crystal; symmetry; case; method; remark; result
Cu6Pd; R-3m, no. 166; -; r2SCAN+SOC; -; electronic density of states near the Fermi level (within about 0.4 eV) 0.290 states/eV per atom
V2MoO6; P42/mnm; -; DFT (r2SCAN); -; electronic density of states near the Fermi level (within about 0.4 eV) 0.630 states/eV per atom
filled skutterudite Fe4EuSb12; -; -; DFT (r2SCAN); not the ground state; "electronic density of states near the Fermi level (within about 0.4 eV) 0.782 states/eV per atom; spin polarisation near the Fermi level 2.62 %; max. atomic spin moment m_s 6.821 μB"
Y8CTe4Se3; R-3m, no. 166; neutral antisite C on the Se sublattice (CSe), 32-site supercell; hybrid DFT (HSE06); -; electronic density of states near the Fermi level (within about 0.4 eV) 0.286 states/eV per atom
Pt2CuGa; I4/mmm; neutral Ga-on-Cu antisite, 32-atom cell; r2SCAN+SOC; -; electronic density of states near the Fermi level (within about 0.4 eV) 0.240 states/eV per atom
TiZr3As4; P3m1, no. 156; neutral missing Zr atom (VZr) (site 3 of 3), 32-site supercell; hybrid DFT (HSE06); -; electronic density of states near the Fermi level (within about 0.4 eV) 0.354 states/eV per atom
PbCdAg12Mg10; C2/m, no. 12; -; DFT (r2SCAN); -; electronic density of states near the Fermi level (within about 0.4 eV) 0.271 states/eV per atom
Zn4SrGe3; P4/mmm, no. 123; neutral missing Sr atom (VSr), 32-site supercell; DFT (PBEsol); -; electronic density of states near the Fermi level (within about 0.4 eV) 0.253 states/eV per atom
MgSc2Ru4Al; P4/mmm; Si substituting for Al, 1 in 4; HSE03; -; electronic density of states near the Fermi level (within about 0.4 eV) 0.737 states/eV per atom
AlZn4; C2/m, no. 12; -; r2SCAN-L; -; electronic density of states near the Fermi level (within about 0.4 eV) 0.300 states/eV per atom
Pt2LaMg2; I4/mmm, no. 139; Au incorporated on the Pt sublattice (AuPt), 1/10 substitution; DFT (PBEsol); -; electronic density of states near the Fermi level (within about 0.4 eV) 0.483 states/eV per atom
Ta9As2Te16; P1, no. 1; far configuration; HSE06+D3(BJ); -; electronic density of states near the Fermi level (within about 0.4 eV) 0.316 states/eV per atom
Sn5AgAu6; Pm, no. 6; neutral missing Sn atom (VSn) (site 5 of 5), 24-site supercell; DFT (r2SCAN); -; electronic density of states near the Fermi level (within about 0.4 eV) 0.360 states/eV per atom
SnTaHfS6; P3m1, no. 156; neutral missing Ta atom (VTa), 36-site supercell; optB88-vdW; -; electronic density of states near the Fermi level (within about 0.4 eV) 0.211 states/eV per atom
V8NbHf3; Cm, no. 8; neutral H interstitial (H_i), 36-site supercell; DFT (r2SCAN); doubtful: the cells may differ in a second way, such as a distortion that only some of them made, so their differences needn't come from the stated change; electronic density of states near the Fermi level (within about 0.4 eV) 1.504 states/eV per atom
Ga5Ag2Mg; Pbam, no. 55; neutral missing Ga atom (VGa) (next to 4 Ag, 6 Ga and 2 Mg), 32-site supercell; hybrid DFT (HSE06); -; electronic density of states near the Fermi level (within about 0.4 eV) 0.280 states/eV per atom